| Crystal | Symmetry | System | Method | Remark | Result |
|---|---|---|---|---|---|
| diamond (C) | - | vacancy–H defect pair (V_{C}–H_{i}), charge -2, spin 1/2, about Cs symmetry, nucleus: C with 4 C at 1.48 to 1.55 Å, 1.48 Å from the atom with the most spin, mean of 2 alike, the higher in isotropic coupling's size of 2 such | DFT-HSE06 | - | isotropic ¹³C hyperfine coupling a -15.3 MHz; axial ¹³C hyperfine coupling b (A∥ = a + 2b) 0.79 MHz; net spin on the atom (in its Voronoi cell) -0.006 electrons; net s spin on the atom (in its PAW sphere) -0.002 electrons; net p spin on the atom (in its PAW sphere) -0.010 electrons |
| two-atom system of uncharged Ti and Nb in free space | - | pair energy minus the sum of the isolated-atom energies, lowest state found | scalar-relativistic r²SCAN | not checked against measurements | interaction energy (0.6 Å apart) 879.2 eV; interaction energy (0.7 Å apart) 520.5 eV; interaction energy (0.8 Å apart) 303.2 eV |
| free-standing (011) slab of nonpolar orthorhombic (Pbcn) Hf0.5Zr0.5O2 with 12 cation layers | - | indices based on a 4.9 × 5.7 × 5.2 Å unit cell, layered Hf/Zr ordering, bare surfaces | r²SCAN+rVV10 | not checked against measurements | effective coordination number in cation layer 7 (counted from the face with the higher vacuum level) 5.8; effective coordination number in cation layer 8 (counted from the face with the higher vacuum level) 5.8; effective coordination number in cation layer 9 (counted from the face with the higher vacuum level) 5.8; effective coordination number in cation layer 10 (counted from the face with the higher vacuum level) 5.9; effective coordination number in cation layer 11 (counted from the face with the higher vacuum level) 5.6; effective coordination number in cation layer 12 (counted from the face with the higher vacuum level) 4.5 |
| ferroelectric TaLiO3 | R3c | Mo at the Li position (Mo_{Li}) | DFT-r2SCAN | - | Bader charge of the Mo atom (defect charge +5) 2.89 e; Bader charge of the Mo atom (defect charge +4) 2.62 e; Bader charge of the Mo atom (defect charge +3) 2.31 e; Bader charge of the Mo atom (defect charge +2) 1.95 e; Bader charge of the Mo atom (defect charge +1) 1.69 e; Bader charge of the Mo atom (defect charge -1) 1.19 e |